First-principles data

We ran r²SCAN on Ni2ScZn2 [C2/m] and found that its Ni–Ni nearest-neighbor distance is 2.46 Å, its minimum Ni–Zn interatomic distance is 2.49 Å and its minimum Sc–Ni interatomic distance is 2.62 Å.